DFT results

We ran DFT (LDA) on a (100) slab of LiAl3 (thickness t ≈ 10 Å) and found that its workfunction is 3.9 eV.
We ran DFT (LDA) on WC-type TaC(11-20) (4.5 Å thin film) and found that its workfunction is 4.3 eV. When TaC (Fm-3m) is measured, the work function is 3.8 eV.
We ran DFT-r2SCAN on a (001) slab of LiTiO2 (t ≈ 8 Å, outermost Ti atoms replaced with In) and found that its workfunction is 3.8 eV.
We ran PBE+D3(BJ) on a sheet of MoSeTe (R3m) (4 layers) (remark: doubtful) and found that its workfunction is 5.4 eV.